First-principles data

Formula	Space group	Theory	DOS near EF (about ±0.4 eV) [states/eV per atom]
CdZnMgGe3As6	P1, No. 1	MS1	0.128